1. underdense amorphous InGaZnO4 of density 5.53 g/cm³, O atom (neighbours Ga at 1.86 Å (which has 4 O), Zn at 1.88 Å (4 O), Zn at 1.98 Å (4 O)), quenched structure 5, no defects, broadening of 1 eV, energy axis shifted so the ZnO peak matches experiment: LAK with a full core hole on r2SCAN geometries (remark: not checked against measurements; a learned potential made the glass) O K-edge XANES peak height (absolute cross section, peak 1 of 4) 0.94 Mb, oxygen K-edge photoabsorption cross section at peak 2 of 4 0.96 Mb, absolute height of the 3rd of 4 oxygen K-edge absorption peaks 0.61 Mb, σ_abs at the 4th of 4 O K-edge maxima 0.46 Mb